Calculations on Al₃AgFeMn (I4/mmm, #139) with DFT-HSE06 yield a magnetic moment per atom of 0.95 μ_B/atom.

Calculations on AlNiFeTi (F4̄3m, #216) with DFT (LDA) yield a magnetic moment per atom of 0.00 μ_B/atom.

Calculations on Ir₆Hf₃MnMg₂ (Immm, #71) with DFT (LDA) yield a magnetic moment per atom of 0.40 μ_B/atom.

With DFT-r2SCAN, we obtain for SnCo₃CaGe (P6̄m2, #187) (in the CaRh₃SnGe lattice) (remark: doubtful) a magnetic moment per atom of 0.68 μ_B/atom.

Calculations on Mg3VO4 (P2/c) (-3.6% biaxial strain in the (100) plane) with DFT-r2SCAN yield a magnetic moment per atom of 0.00 μ_B/atom.

Calculations on FeAsF₆ (R3̄, #148) with DFT-HSE06 (remark: not the ground state) yield a magnetic moment per atom of 0.62 μ_B/atom.

With DFT-r2SCAN, we obtain for ilmenite cobalt(II) titanate a magnetic moment per atom of 0.60 μ_B/atom.

With PBEsol+SOC, we obtain for Ni₅CuLi₂ (I4/mmm, #139) a magnetic moment per atom of 0.20 μ_B/atom.

With DFT-PBEsol, we obtain for PdCo₂Mn (P4mm, #99) (6 GPa) a magnetic moment per atom of 1.79 μ_B/atom.

With DFT-r2SCAN, we obtain for CdHg2Mn2O5 (R3m) a magnetic moment per atom of 0.96 μ_B/atom.

Calculations on Fe₂Cu₂Te₃S (C2, #5) with DFT-HSE06 (remark: not the ground state) yield a magnetic moment per atom of 0.75 μ_B/atom.

With r²SCAN+rVV10, we obtain for Fe7Al2 (P-3m1) (+2.4% biaxial strain in the (0001) plane) a magnetic moment per atom of 1.96 μ_B/atom.